Calculated properties

compound & space group & case & theory & remark & result \\
\hline
HfZrTi2Nb2N6 & Amm2 & - & DFT-PBEsol & doubtful: it relaxed to a cell whose proportions differ from the given one's by over 8% & density of states within about 0.4 eV of the Fermi energy 0.426 states/eV per atom; highest phonon frequency at q = 0 for the cell used in the calculation 634.4 cm⁻¹; mixing enthalpy with respect to I4mm ZrTiNbN3 and I4mm HfTiNbN3 0.443 meV/atom \\
SnWPt2S4Se4 & C2/m & - & GAM & - & density of states within about 0.4 eV of the Fermi energy 0.336 states/eV per atom \\
Zr3O2S & P63/mmc & - & revTPSS & - & density of states within about 0.4 eV of the Fermi energy 0.494 states/eV per atom \\
Zr4VWN6 & C2/m, monoclinic & - & hybrid DFT (HSE06) & not the ground state & density of states within about 0.4 eV of the Fermi energy 0.119 states/eV per atom; DOS spin polarization near EF 2.88 %; max. atomic spin moment ms 2.158 μ_B \\
Ba2SrCu3O6 & C2/m, monoclinic & - & DFT (r2SCAN) & - & density of states within about 0.4 eV of the Fermi energy 0.197 states/eV per atom; highest phonon frequency at q = 0 for the cell used in the calculation 460.6 cm⁻¹; mixing enthalpy with respect to P4/mmm SrCuO2 and P4/mmm BaCuO2 12.03 meV/atom \\
MoIr3Al2 & P4/mmm, tetragonal & - & r²SCAN+SOC & - & density of states within about 0.4 eV of the Fermi energy 0.289 states/eV per atom \\
TaOsFeZn & Imm2, orthorhombic & - & DFT-PBEsol & - & density of states within about 0.4 eV of the Fermi energy 0.841 states/eV per atom; DOS spin polarization near EF -45.53 %; highest phonon frequency at q = 0 for the cell used in the calculation 239.2 cm⁻¹; max. atomic spin moment ms 0.773 μ_B \\
Ni6In5Sn & R32, rhombohedral & [0001]–[1-100] shear strain: +2.25% & AM05 & - & density of states within about 0.4 eV of the Fermi energy 0.543 states/eV per atom \\